Calculated properties

Within scalar-relativistic PBE0, an isolated neutral Ga–Xe atom pair (lowest electronic state found, relative to the separate atoms) (remark: not checked against measurements) is found to have an interatomic potential at 0.3 Å of 9953.8 eV, an interatomic potential at 0.35 Å of 6724.0 eV, an interatomic potential at 0.4 Å of 4730.6 eV, an interatomic potential at 0.45 Å of 3328.5 eV, an interatomic potential at 0.5 Å of 2395.6 eV and an interatomic potential at 0.6 Å of 1342.0 eV. Within scalar-relativistic r2SCAN, an isolated neutral Si–Ni atom pair (lowest electronic state found, relative to the separate atoms) (remark: not checked against measurements) is found to have an interatomic potential at 0.5 Å of 767.4 eV, an interatomic potential at 0.6 Å of 442.4 eV, an interatomic potential at 0.7 Å of 261.5 eV, an interatomic potential at 0.8 Å of 150.0 eV, an interatomic potential at 0.9 Å of 86.31 eV and an interatomic potential at 1 Å of 50.84 eV. Within scalar-relativistic PBE0, an isolated pair of neutral K and Sc atoms (lowest electronic state found, relative to the separate atoms) (remark: not checked against measurements) is found to have an interatomic potential at 0.5 Å of 876.4 eV, an interatomic potential at 0.6 Å of 530.2 eV, an interatomic potential at 0.7 Å of 331.9 eV, an interatomic potential at 0.8 Å of 204.8 eV, an interatomic potential at 0.9 Å of 129.6 eV and an interatomic potential at 1 Å of 88.12 eV. Within scalar-relativistic Hartree-Fock, an isolated neutral N–Tc atom pair (lowest electronic state found, relative to the separate atoms) (remark: not checked against measurements) is found to have an interatomic potential at 0.45 Å of 838.4 eV, an interatomic potential at 0.5 Å of 623.4 eV, an interatomic potential at 0.6 Å of 355.1 eV, an interatomic potential at 0.7 Å of 200.5 eV, an interatomic potential at 0.8 Å of 110.8 eV and an interatomic potential at 0.9 Å of 60.96 eV. Within scalar-relativistic ωB97M-V, an isolated neutral Rb–Mo atom pair (lowest electronic state found, relative to the separate atoms) (remark: not checked against measurements; the basis may hold a barely bound electron too tightly) is found to have an interatomic potential at 0.35 Å of 6435.3 eV. Within scalar-relativistic CCSD(T), an isolated neutral F–Na atom pair (lowest electronic state found, relative to the separate atoms) (remark: not checked against measurements) is found to have an interatomic potential at 0.1 Å of 7567.8 eV, an interatomic potential at 0.15 Å of 3916.4 eV, an interatomic potential at 0.2 Å of 2367.5 eV, an interatomic potential at 0.25 Å of 1549.3 eV, an interatomic potential at 0.3 Å of 1047.7 eV and an interatomic potential at 0.35 Å of 721.2 eV. an isolated pair of neutral Tc and Ag atoms (lowest electronic state found, relative to the separate atoms) was studied in scalar-relativistic CCSD(T) (remark: not checked against measurements; less sure, as one determinant describes the pair poorly), where its interatomic potential at 0.45 Å equals 3954.3 eV, its interatomic potential at 1.4 Å equals 36.16 eV, its interatomic potential at 1.6 Å equals 15.79 eV and its interatomic potential at 2.4 Å equals -0.834 eV. an isolated neutral Co–Sb atom pair (lowest electronic state found, relative to the separate atoms) was studied in scalar-relativistic CCSD(T) (remark: not checked against measurements; less sure, as one determinant describes the pair poorly), where its interatomic potential at 1.2 Å equals 63.79 eV.